| Crystal | System | Functional | Remark | Result |
|---|---|---|---|---|
| amorphous Ga-Zn-O with Ga:Zn = 1:2 | Ga atom (with a share of the trapped electrons; neighbours O at 1.86, 1.87 and 1.92 Å; nearest metal Ga at 2.62 Å; 1.56 Å from the defect) at an O vacancy (charge 0; the missing O was bonded to 3 Ga and 1 Zn; nearest metals Ga at 1.6 Å, Ga at 1.7 Å, Ga at 2.1 Å, Zn at 2.4 Å and Ga at 3.1 Å) | LAK on r²SCAN geometries | such values missed their lab check; a learned potential made the glass | quadrupole coupling C_Q of ⁷¹Ga -12.4 MHz; field-gradient asymmetry η 0.50 |
| 2H-CdSe (P6₃mc) with I substituting for 2.78% of the Se, 4.9×10²⁰ cm⁻³ | periodically arranged neutral impurities, cell dimensions from r2SCAN+rVV10 for the undoped crystal, no spin-orbit interaction | LAK on r²SCAN geometries | not checked against measurements | Fermi level above the conduction band edge 1.007 eV |
| single Ru adatom at a close-packed step of V(110) | - | GGA-PBEsol | the same calculation in r2SCAN+rVV10 missed its lab check on barriers | hopping barrier on the upper terrace 0.327 eV; hopping barrier along the step's foot 0.349 eV; barrier for descending the step by a hop, from its upper edge 1.548 eV; Ehrlich-Schwoebel barrier by a hop (descent saddle less terrace saddle) 1.310 eV; barrier for descending the step by exchange, from its upper edge 0.288 eV; Ehrlich-Schwoebel barrier by exchange (descent saddle less terrace saddle) 0.050 eV |
| interstitial-type O defect near the interface of a monoclinic HfO2(001) layer on non-crystalline SiO2 | 5.4 Å deep in the amorphous SiO2 measured from interface #2, number of Si bonds 2 for charge 0 e and 2 for charge -2 e | r²SCAN | one site in one model; the defect moves or rebonds away from this site; not converged with the cell's size; the same calculation in HSE06 missed its lab check | transition level above valence band of monoclinic HfO2 (0/-2) 1.35 eV |
| the reaction NH3* → NH2* + H* on Ru/Si-terminated CsCl-type RuSi(110) precovered with 10.3 Si per nm² | 0.97 nm² cell | harmonic transition-state theory on rev-vdW-DF2 | this method missed its lab check on clean surfaces' barriers | log10 of the forward rate constant in s⁻¹ (200 °C) 9.8; log10 of the forward rate constant in s⁻¹ (300 °C) 10.3; log10 of the forward rate constant in s⁻¹ (400 °C) 10.7; log10 of the backward rate constant in s⁻¹ (300 °C, per site at unit coverages) 6.4; log10 of the reaction probability per collision from the gas (300 °C) -0.2 |
| freestanding (001)-oriented antipolar Pbca Hf0.5Zr0.5O2 thin film with a thickness of 6 cation layers | orientation referred to a 10.0 Å × 5.2 Å × 5.1 Å cell, cation planes alternately Hf and Zr, 2 surface O per 53 Å² on each face replaced with 2 F apiece | r²SCAN+rVV10 | not checked against measurements | mean bond length in cation layer 1 (counted from the surface, mean of both faces) 2.063 Å; mean bond length in cation layer 2 (counted from the surface, mean of both faces) 2.142 Å; mean bond length in cation layer 3 (counted from the surface, mean of both faces) 2.141 Å |
| H2O* → OH* + H* on Ir(211) precovered with 1.6 hfac nm⁻² | 1.82 nm² cell, hfac: hexafluoroacetylacetonate | harmonic transition-state theory on r²SCAN+rVV10//rev-vdW-DF2 | the same calculation in rev-vdW-DF2 missed its lab check on clean surfaces' barriers | log10 of the forward rate constant in s⁻¹ (200 °C) 4.3; log10 of the forward rate constant in s⁻¹ (300 °C) 5.9; log10 of the forward rate constant in s⁻¹ (400 °C) 7.1; log10 of the backward rate constant in s⁻¹ (300 °C, per site at unit coverages) 1.7 |
| hydroxylated α-cristobalite SiO2(101) (single silanols, 4.9 OH/nm²) | C atom (bonded to H, N and 2 C; one of 4 alike) of intact adsorbed bis(N,N'-diisopropylacetamidinato)magnesium, adsorbed at an areal density of 0.61/nm² | PBEsol ΔSCF on r²SCAN+rVV10 geometries | its lab check passed, but had no case like this; at best metastable, as a reacted form is lower | core-level C 1s binding energy (from the vacuum level of the adsorbate-free surface, calibrated to one measured line) 290.99 eV |